Computed values

amorphous Si31.7Zr1.7O66.7; r2SCAN (remark: a learned potential made the glass); zero-frequency dielectric constant 4.08
amorphous Al63Sr31Si6 oxide; r2SCAN (remark: a learned potential made the glass); zero-frequency dielectric constant 9.37
amorphous Si23.4La8.3B6Zr2O36.2N24.1; r2SCAN (remark: a learned potential made the glass); zero-frequency dielectric constant 11.0
amorphous Zn31.4Si10.2Ga2.7O55.8; r2SCAN (remark: a learned potential made the glass); zero-frequency dielectric constant 10.2
amorphous Hf30.8Al3O66.2; r2SCAN (remark: a learned potential made the glass); zero-frequency dielectric constant 17.9
amorphous GeSe4; r2SCAN (remark: a learned potential made the glass); zero-frequency dielectric constant 7.44
amorphous Sn16.4Si9.4W5.7O68.6; r2SCAN (remark: a learned potential made the glass); zero-frequency dielectric constant 9.38